Computed values

AgCu2RuF8 (P-1) / r²SCAN+U / distance between the nearest copper and fluorine atoms 1.88 angstrom / distance between the nearest ruthenium and fluorine atoms 1.97 angstrom / distance between the nearest silver and fluorine atoms 2.31 angstrom